DFT results

r2SCAN molecular dynamics predicts that the recoil ejection of O from the surface of Cl-covered monoclinic HfO2(-111) with 2.3 terminal (on-top) and 6.9 bridging Cl per nm² (kick 50° from the outward normal at a random open azimuth to the O atom, which has 3 O-Hf bonds to the surface and lies 2.20 Å below the highest atom, 1.31 nm² cell at 0 K) (remark: not checked against measurements; may be off, as the trajectory didn't conserve energy well; it probably has to squeeze past another atom; from the kinematics of one elastic head-on hit from behind, so not a sputtering threshold) has a min. He ion impact energy for threshold recoil of 21.1 eV, a min. Ne ion impact energy for threshold recoil of 13.7 eV, a min. Ar ion impact energy for threshold recoil of 16.5 eV, a min. Kr ion impact energy for threshold recoil of 25.1 eV, a min. Xe ion impact energy for threshold recoil of 34.9 eV and a minimum electron kinetic energy needed to reach the recoil threshold of 90.4 keV.